DFT results

crystal; symmetry; system; theory; volume per atom [Å^3/atom]
Li2PbSn; P4/mmm, tetragonal; +3% strain applied along the [110] axis; MACE-MPA-0 (machine-learned potential); 22.0
Mn3Co2Ni; P4/mmm; -0.8% biaxial strain in the (001) plane; PBE; 11.8
InNaS; P4/mmm, tetragonal; -; LDA; 25.3
Pt4S3Se5; P3m1, trigonal; ordered, space group P3m1, 38% unlike pairs; rev-vdW-DF2; 19.6
AsTa; I4_1md, tetragonal; (110) plane strained biaxially by -1.5%; PET-OMat-S (machine-learned potential); 17.2
Ni4P4Sc5Si2; Immm, orthorhombic; -; PBE; 14.8
Ga2SSe; P-3m1, trigonal; -; LDA; 22.2
W6Ag; Fmmm; +1.6% biaxial strain in the (100) plane; PBEsol; 16.2